## α-cristobalite SiO2(101) with 4.9 Q³ silanols/nm², C atom (in C9H23Al2O2; bonded to 3 H and Al; one of 3 alike) of the adsorbed product of the step O-SiMe3* + [AlMe2(OiPr)]2 → O-Al2Me3(OiPr)2* + SiMe4 (earlier: SiMe3(NMe2) binds at O-H and loses NMe2 as HNMe2), adsorbed at a surface density of 0.61 × 10¹⁴ per cm²
HSE06 ΔSCF on r²SCAN+rVV10 geometries results
remark: its lab check passed, but had no case like this; the product may have lower forms
C 1s binding energy (referenced to the vacuum level of the adsorbate-free surface, calibrated to one measured line): 288.98 eV

## Ru(0001)-p(2×2)-O (θ = 1/4, hcp sites), C atom (bonded to 3 H and Si; C-Si 1.86 Å; one of 2 alike) of intact adsorbed SiMe3(NEt2), adsorbed at a surface density of 0.99 × 10¹⁴ per cm²
RPBE ΔSCF on r²SCAN+rVV10 geometries results
remark: its lab check passed, but had no case like this; the hole is probably overscreened in this small cell
C 1s XPS peak position on a Fermi-referenced binding-energy scale calibrated with one measured line: 284.35 eV

## bare α-Al2O3(0001), C atom (bonded to 2 F and C, and to O of the surface) of intact adsorbed hexafluorobutadiene, coverage 0.73 per nm²
PBEsol ΔSCF on r²SCAN+rVV10 geometries results
remark: its lab check passed, but had no case like this
C 1s binding energy (referenced to the vacuum level of the adsorbate-free surface, calibrated to one measured line): 296.50 eV

## clean Mo(110), C atom (bonded to H, 2 C and Co, and to Mo of the surface) of intact adsorbed CoCp2, adsorbed at a surface density of 0.89 × 10¹⁴ per cm²
RPBE ΔSCF on r²SCAN+rVV10 geometries results
remark: its lab check passed, but had no case like this; partly dissociated, with a bond stretched by over 18%
C 1s XPS peak position on a Fermi-referenced binding-energy scale calibrated with one measured line: 284.51 eV